Computed values

We ran GGA-PBEsol on Ga3BP4 (space group I-42m) (Fmm2 ordered phase) and found that its E_f is -0.31 eV/atom.
We ran r²SCAN on Au3Cu (space group Pmmn) and found that its E_f is -0.01 eV/atom. Experiment gives Au3Cu (phase not stated) a formation enthalpy of -16.1 kJ/mol, or -0.0417 eV/atom (298 K).
When YHg2Al2 (space group I4/mmm) is calculated with r²SCAN, the E_f is -0.34 eV/atom.
When Zr2FeNi9 (space group P4/mmm) is calculated with LDA (remark: doubtful: it includes the strain energy of another functional's geometry), the E_f is -0.29 eV/atom.
We ran LDA on TiCo4Al5 (space group P4/mmm) (remark: doubtful: it includes the strain energy of another functional's geometry) and found that its E_f is -0.62 eV/atom.
When Mo3Se4Te2 (space group P3m1) is calculated with LDA (remark: doubtful: it includes the strain energy of another functional's geometry), the E_f is -0.55 eV/atom.
We ran HSE06+D3(BJ) on La2SeO5 (space group Aem2) and found that its E_f is -2.68 eV/atom.
When Au2ScAsSe4 (space group I-4) is calculated with HSE, the E_f is -0.42 eV/atom.